First-principles data

At the r2SCAN level, IrFeYGe2 in I-4m2 shows a magnitude of the Ge quadrupole coupling constant of 29.1 MHz and a highest Ge NQR frequency of 4.80 MHz.
According to r2SCAN, BaCu2As2O8 in P2_1/c has a magnitude of the Cu quadrupole coupling constant of 76.4 MHz, a highest Cu NQR frequency of 43.3 MHz, a principal component of the electric field gradient at the arsenic site of 2.34 ×10²¹ V/m², a ηQ(As) of 0.38, a magnitude of the As quadrupole coupling constant of 17.6 MHz and a highest As NQR frequency of 9.03 MHz.
According to r2SCAN, Mo2LuCsO8 in P-3m1 has a magnitude of the Lu quadrupole coupling constant of 472 MHz, a highest Lu NQR frequency of 101 MHz, a principal component of the electric field gradient at the molybdenum site of 1.93 ×10²¹ V/m², a ηQ(Mo) of 0.00, a magnitude of the Mo quadrupole coupling constant of 1.03 MHz and a highest Mo NQR frequency of 0.308 MHz.
According to r2SCAN+rVV10, MgSrBaP2 in Cmc2_1 has a magnitude of the Sr quadrupole coupling constant of 49.4 MHz, a highest Sr NQR frequency of 8.14 MHz, a principal component of the electric field gradient at the magnesium site of -0.88 ×10²¹ V/m², a ηQ(Mg) of 0.69, a magnitude of the Mg quadrupole coupling constant of 4.26 MHz and a highest Mg NQR frequency of 1.18 MHz.